With r2SCAN on HSE06 geometries, we obtain for Be on Al's site next to S on N's site in wurtzite AlN in P63mc (charge +1, spin 1/2, about Cs symmetry, nucleus: N with 4 Al at 1.89 Å, 2.89 Å from the atom with the most spin) (remark: in a test radical the isotropic part was over 25% off the all-electron value) an a_iso(¹⁴N) of 3.54 MHz and an axial part b of the ¹⁴N hyperfine interaction (A∥ = a_iso + 2b) of 2.52 MHz.